Calculated properties

With DFT (r2SCAN), we obtain for Ba4CuO5 (space group P21/m) a computed least direct gap of 1.11 eV.
With r2SCAN+D4, we obtain for FH4P (space group #160) a computed least direct gap of 6.00 eV.
With hybrid DFT (HSE06), we obtain for Lu4O9Y2 (space group #12) a computed least direct gap of 5.70 eV.
With hybrid DFT (HSE06), we obtain for Al2Ca4O11Si2 (space group #5) a computed least direct gap of 6.57 eV.
Calculations on KN3 (space group R-3m) with DFT (r2SCAN) yield a computed least direct gap of 5.12 eV.
With r2SCAN+rVV10, we obtain for Cl6CrMnTl2 (space group #139) a computed least direct gap of 0.70 eV.
With hybrid DFT (HSE06), we obtain for Rb2MgHfS4 (space group I-42m) a computed least direct gap of 3.95 eV.
Calculations on FeO4V (space group #13) with DFT (PBE) yield a computed least direct gap of 0.40 eV. When FeO4V (phase I, P-1) is measured, the band gap is 2.1 eV.
Calculations on Cd2CsLiTe3 (space group #17) with hybrid DFT (HSE06) yield a computed least direct gap of 2.11 eV.
Calculations on CsInTe3 (space group #14) with r2SCAN+rVV10 yield a computed least direct gap of 1.13 eV.
Calculations on BaN2OW (space group #36) with hybrid DFT (HSE06) yield a computed least direct gap of 1.82 eV.
Calculations on Cs3CoFe3O8 (space group P1) with r2SCAN+U yield a computed least direct gap of 1.73 eV.
Calculations on BMg2N5 (space group #166) with DFT (r2SCAN) yield a computed least direct gap of 3.02 eV.
Calculations on ZnRh2O4 (space group Fd-3m) with hybrid DFT (HSE06) yield a computed least direct gap of 2.92 eV. Measurements on it find a band gap of 2.2 eV (spinel, approximate value).
With hybrid DFT (HSE06), we obtain for AlI6Sb (space group #15) a computed least direct gap of 2.73 eV.
Calculations on Hf2InNbO8 (space group #1) with r2SCANh yield a computed least direct gap of 4.33 eV and a density of 8.39 g/cm³.